Computed values

* HCl-adsorbed Si(100) (θ = 3.4 HCl/nm², clean starting surface: p(2×2), buckled dimers), removal of one surface atom as SiCl2(g), 1.18 nm² cell: rev-vdW-DF2//r²SCAN+rVV10 (remark: not checked against measurements; an upper bound) removal energy (at the easiest site found, with any ligands taken from the surface) 4.99 eV
* initially clean Al(111) after adsorption of 14.5 H atoms per nm², removal of one surface atom as AlH(g), 0.83 nm² cell: r²SCAN+rVV10 (remark: not checked against measurements; a rebuilt layer, which a real surface needn't reach; an upper bound) removal energy (at the easiest site found, with any ligands taken from the surface) 3.42 eV
* Si0.5Ge0.5(100)-(2×1), one H per dimer atom, with 4.9 H per nm² then replaced by Br, removal of one surface atom as GeBr4(g), 1.23 nm² cell: rev-vdW-DF2//r²SCAN+rVV10 (remark: not checked against measurements; an upper bound; one random arrangement of the alloy) removal energy (at the easiest site found, with any ligands taken from the surface) 6.25 eV
* AlN(0001) after 6.0 HF per nm² adsorb on a surface having three Al–NH2 and one Al–NH3 per four top-layer Al atoms, removal of one surface atom as AlF3(g), 1.00 nm² cell: RPBE//r²SCAN+rVV10 (remark: not checked against measurements; an upper bound; the polar slab has an unscreened field) removal energy (at the easiest site found, with any ligands taken from the surface) 6.58 eV
* initially clean amorphous InGaZnO4 with 3.4 O atoms per nm² each replaced by 2 Cl, removal of one surface atom as ZnCl2(g), 1.16 nm² cell: HSE06//r²SCAN+rVV10 (remark: not checked against measurements; a rebuilt layer, which a real surface needn't reach; an upper bound; one patch of a glass that a learned potential made) removal energy (at the easiest site found, with any ligands taken from the surface) 1.80 eV
* F-covered Ge(100) at 9.4 F atoms/nm², starting from the clean p(2×2) buckled-dimer surface, removal of one surface atom as GeF(g), 1.28 nm² cell: r²SCAN+rVV10 (remark: not checked against measurements; a rebuilt layer, which a real surface needn't reach; an upper bound) removal energy (at the easiest site found, with any ligands taken from the surface) 4.24 eV
* initially bare Cu(100), after adsorbing 15.8 Cl per nm², removal of one surface atom as CuCl(g), 1.01 nm² cell: RPBE//r²SCAN+rVV10 (remark: not checked against measurements; a rebuilt layer, which a real surface needn't reach; an upper bound) removal energy (at the easiest site found, with any ligands taken from the surface) 1.69 eV